PbHgSeTe (space group P2/m) was studied in GGA-PBEsol, where its formation energy from the elements equals -0.2 eV/atom.

Within r²SCAN, Mn<sub>6</sub>GaGe (space group P4/mmm, tetragonal) (remark: not the ground state; doubtful: it relaxed to a cell whose proportions differ from the given one's by over 8%) is found to have a formation energy from the elements of -0.1 eV/atom.

YPd2Tl3 (space group P6/mmm) was studied in GGA-PBEsol, where its bulk elastic modulus equals 88 GPa.

Zr<sub>4</sub>C<sub>2</sub>NO (space group P2/m, monoclinic) was studied in HSE06, where its computed E<sub>g</sub> equals 0.0 eV.

Within PET-MAD-S 1.6 (machine-learned potential), Zr5Pt3 (space group P-4m2) is found to have a bulk elastic modulus of 130 GPa.

Within GGA-PBEsol, Cr<sub>3</sub>AgSe<sub>8</sub> (space group C2/m, monoclinic) (remark: doubtful) is found to have a maximum local spin moment of 2.757 μ_B.

Within GGA-PBEsol, Zr<sub>2</sub>Fe<sub>2</sub>Ir<sub>4</sub>CoNi<sub>3</sub>Ga<sub>4</sub> (space group Fmm2, orthorhombic) is found to have a DOS near E<sub>F</sub> (about ±0.4 eV) of 0.624 states/eV per atom, a spin polarisation of the electronic states near the Fermi level of -39.54 % and a maximum local spin moment of 2.504 μ_B.

Hf3TiFe8 (space group R3m) was studied in PET-OMat-S (machine-learned potential), where its V/N equals 14 Å³/atom.

Within r²SCAN, Y<sub>4</sub>PdO<sub>7</sub> (space group C2/m, monoclinic) (remark: doubtful: it includes the strain energy of another functional's geometry) is found to have a formation energy from the elements of -3.3 eV/atom.

V5Rh6Ni (space group Immm) (-3% uniaxial strain along [100], other dimensions held) was studied in r2SCAN+rVV10, where its DOS near E<sub>F</sub> (about ±0.4 eV) equals 0.900 states/eV per atom.

Within r²SCAN, Pb3MgSe4 (space group I4/mmm) is found to have a volumetric mass density of 7.251 g cm⁻³, an average nearest-neighbour interatomic distance of 2.894 angstrom, a lattice parameter along the a axis of 6.066 angstrom, a unit-cell edge length c of 11.97 angstrom and a mean distance between the magnesium site and the 6 closest atoms of 2.928 angstrom.

Sc<sub>2</sub>AsSe (space group Pmmn, orthorhombic) was studied in r²SCAN, where its formation energy from the elements equals -1.8 eV/atom.

Within r²SCAN, Zr<sub>3</sub>NiO (space group Cmcm, orthorhombic) ((010) in-plane biaxial strain of +2.25%) is found to have a largest Ni–ligand distance in the first coordination shell of 2.679 angstrom and a relative change in the (010) interplanar spacing of -1.754 %.

Within r²SCAN, TiRhCoGe (space group R3m, rhombohedral) (biaxially strained by +1.6% in the (0001) plane, cell otherwise fixed) is found to have a magnetization M of 0.0 μB per atom.

ordered Mg<sub>0.5</sub>Zn<sub>0.5</sub>S<sub>0.25</sub>Te<sub>0.75</sub> (space group R3m, rhombohedral) was studied in PET-OMAD-S (machine-learned potential), where its V/N equals 28 Å³/atom.

An isolated sheet of TiCl<sub>3</sub> (uniaxially strained by +4% along a shortest lattice vector) was studied in WC, where its DOS near E<sub>F</sub> (about ±0.2 eV) equals 0.938 states/eV per atom, its spin polarisation of the electronic states near the Fermi level equals 100 % and its maximum local spin moment equals 0.790 μ_B.

TaNbB<sub>3</sub> (space group Amm2, orthorhombic) (+1.5% [010] uniaxial strain, lateral dimensions fixed) was studied in TM, where its computed E<sub>g</sub> equals 0.0 eV.

Within HSE06+D3, CS2 (space group P42/mnm) (+0.75% biaxial strain in the (001) plane) (remark: doubtful) is found to have a directionally averaged hole effective mass (harmonic mean) of 1.164 m₀.

K2NaLaF6 (space group I4/m) was studied in HSE06, where its lattice parameter along the a axis equals 6.301 angstrom, its unit-cell edge length c equals 9.148 angstrom, its volumetric mass density equals 3.238 g cm⁻³ and its average nearest-neighbour interatomic distance equals 2.390 angstrom.

Within PBE0, C<sub>16</sub>H<sub>10</sub>ZnN<sub>4</sub>O<sub>2</sub> (space group P-1, triclinic) (at 6 gigapascals) is found to have a computed E<sub>g</sub> of 3.8 eV.

SrB<sub>2</sub>O<sub>4</sub> (space group Cccm, orthorhombic) was studied in MACE-MPA-0 (machine-learned potential), where its bulk elastic modulus equals 98 GPa.

Within PET-OMAD-S (machine-learned potential), Ga<sub>3</sub>PBi<sub>2</sub> (space group P4/mmm, tetragonal) is found to have a V/N of 22 Å³/atom.

Within LDA, L10 PtMn ((100) in-plane biaxial strain of +3%) (remark: doubtful: the run may have ended in a false, metastable or unconverged electronic or spin state) is found to have a DOS near E<sub>F</sub> (about ±0.4 eV) of 0.665 states/eV per atom.

Pt<sub>6</sub>AgAu (space group P4/mmm, tetragonal) ((001) in-plane biaxial strain of +1.5%) was studied in EAM (force field), where its V/N equals 15 Å³/atom.